Calculated properties

## RuO2 (ruthenium dioxide) [P4_2/mnm], rutile type, shear system (110)[001], other stress components held at zero
DFT-r2SCAN results
remark: run without spin, though a magnetic state lies lower at the highest stress; past the first instability in r2SCAN
length of the most stretched Ru–O bond at 28% shear strain: 2.090 angstrom
length of the most stretched Ru–O bond at 28.9% shear strain: 2.102 angstrom